First-principles data

The (0 0 1) surface plane of BaMg2P2 (space group I4/mmm) (top layer a half layer of Ba, then P, from the bulk band edges) was studied in r²SCAN, where its ionization energy equals 1.88 eV.
Neutral V_Si in CaRh2Si2 (space group I4/mmm) (silicon-rich environment) was studied in r²SCAN, where its formation energy equals 3.33 eV.
The (0 1 0) surface plane of Zn3BeO4 (space group Pmn21) (top layer O, then Zn) was studied in r²SCAN, where its outer atoms move out from slab middle (O) equals -0.06 Å.
The (1 0 -4) surface plane of Ba2SiTe2S2 (space group P21/m) (top layer Ba0.5Te0.5 (out of Ba2SiTe2S2), then a half layer of Ba2SiTe2S2, Ba1.5SiTe1.5S2 (out of Ba2SiTe2S2) and Ba2SiTe2S2, from the bulk band edges) was studied in HSE, where its ionization energy equals 3.78 eV.
Within r²SCAN, the (1 1 0) surface plane of In7GaO12 (space group C2/c) (top layer In, then 3 O, from the bulk band edges) is found to have an electron affinity of 5.03 eV.
O vacancy in Li3NbO4 (space group I-43m) (site 24g at 0.12 0.12 0.64) was studied in DD-RSH-CAM (remark: further charges may be stable), where its transition level above valence band (+2/+1) equals 4.52 eV, its transition level below conduction band (+2/+1) equals 2.85 eV, its transition level above valence band (+1/0) equals 5.57 eV and its transition level below conduction band (+1/0) equals 1.80 eV.
Within HSE, a substitutionally disordered alloy of (GaxRh1−x)2O3 (x = 0.25) (space group R-3c) is found to have a calculated band gap with spin-orbit coupling of 2.92 eV.
Within r2SCAN with HSE06 band edges, Cl on O's site in AlSiO3 (space group P-31m) is found to have a transition level above valence band (+1/0) of 4.45 eV, a transition level below conduction band (+1/0) of 2.37 eV, a transition level above valence band (0/-1) of 5.00 eV and a transition level below conduction band (0/-1) of 1.82 eV.